Calculated properties

formula & symmetry & system & functional & remark & result \\
\hline
AlSnV6 & Pm-3 & - & DFT-PBEsol & - & DOS within ~0.4 eV of E_F 1.380 states/eV per atom; spin polarization near E_F -6.35 %; highest spin moment of any atom 0.155 μ_B; enthalpy of mixing ΔH_mix from the Pm-3n end members V3Sn and V3Al 4.855 meV per atom \\
C2FSc4 & R-3m & neutral Sc vacancy (V_Sc) (6-fold site), 28-atom simulation cell & hybrid DFT (HSE06) & - & DOS within ~0.4 eV of E_F 0.309 states/eV per atom \\
NiPt2Y3 & P21/m & neutral Pt vacancy (V_Pt) (next to 2 Ni and 7 Y), 24-atom simulation cell & DFT-PBEsol & - & DOS within ~0.4 eV of E_F 0.684 states/eV per atom \\
Ti2ZnGa & P4/mmm & Pb substituting for Ga, 1 in 8 & vdW-DF3-opt1 & - & DOS within ~0.4 eV of E_F 0.877 states/eV per atom \\
Ag3SbTe4 & C2/m & neutral Te vacancy (V_Te) (next to 5 Ag and 1 Sb), 24-atom simulation cell & OFR2 & - & DOS within ~0.4 eV of E_F 0.438 states/eV per atom \\
Pt3SSe4Te & P3 & neutral Te antisite on the Se site (Te_Se) (site 2 of 2), 27-atom simulation cell & r²SCAN+rVV10 & - & DOS within ~0.4 eV of E_F 0.239 states/eV per atom \\
Sc5IrZn4 & P4/mmm & Lu substituting for Sc (site 1 of 3), 1 in 20 & optPBE-vdW & - & DOS within ~0.4 eV of E_F 0.755 states/eV per atom \\
4H-NbSe2 & P-6m2 & Si substituting for Se (site 4 of 4), 3.12% Si & r²SCAN+D3(BJ) & doubtful: the cells may differ in a second way, such as a distortion that only some of them made, so their differences needn't come from the stated change & DOS within ~0.4 eV of E_F 0.607 states/eV per atom \\
Nb8SeS3 & I4mm & - & rVV10 & - & DOS within ~0.4 eV of E_F 0.642 states/eV per atom; Voigt–Reuss–Hill shear modulus 50.85 GPa; Hill-averaged Young's modulus 126.8 GPa; enthalpy of mixing ΔH_mix from the P4/nmm end members Nb2Se and Nb2S 2.129 meV per atom; Poisson's ratio (Hill) 0.247 \\
Pd2Cu3Ag2 & Cm & - & DFT-PBEsol & - & DOS within ~0.4 eV of E_F 0.306 states/eV per atom; enthalpy of mixing ΔH_mix from the C2/m end members Pd2Ag5 and Pd2Cu5 50.12 meV per atom \\
CuMn2Sn2 & Pmma & - & AM05 & - & DOS within ~0.4 eV of E_F 0.681 states/eV per atom; spin polarization near E_F -20.95 %; highest spin moment of any atom 2.897 μ_B \\
As5In8N3 & I-4m2 & - & r²SCAN+D3(BJ)-ATM & - & DOS within ~0.4 eV of E_F 0.189 states/eV per atom \\